Computed values

Q: What does rVV10 give for C4Se6 (P21/c)?
A: The lowest optical phonon at the zone centre (negative if imaginary) is 36.91 cm⁻¹.

Q: What does SevenNet-l3i5 (machine-learned potential) give for Al2CS (I-42d)?
A: The lowest optical phonon at the zone centre (negative if imaginary) is 188.5 cm⁻¹.